Simulation summary

4H-SiC (P63mc), vacancy of Si next to interstitial O, 4H polytype, charge -1, spin 1/2, on the hexagonal site of Si, about Cs symmetry, nucleus: C with 3 Si at 1.82 to 1.84 Å, with the most spin
functional: DD-PBE0 on HSE06 geometries
¹³C isotropic hyperfine parameter a_iso: 111 MHz
dipolar ¹³C hyperfine coupling constant T (A∥ = a_iso + 2T): 59.1 MHz
atomic spin population (Voronoi partitioning): 0.642 electrons